DFT results

Within r2SCAN+rVV10, the band of the Hf-O stretch of OH bonded to Hf (one mode per cell) at the reacting site after the step Hf-O-H* + Hf(NMe2)4 → Hf-O-Hf(NMe2)3* + HNMe2 (earlier: HfCl4 binds at O-H and loses Cl as HCl, then H2O replaces the grafted group's Cl with OH, releasing HCl (three times)) on (101)-oriented alpha-cristobalite SiO2 with 4.9 Q3 Si-OH surface sites per nm² (lateral cell size 1.6 nm²) (remark: the product may have lower forms; less sure, as it couples to atoms that were held) is found to have a portion of the band attributable to the stated motion of 63 %.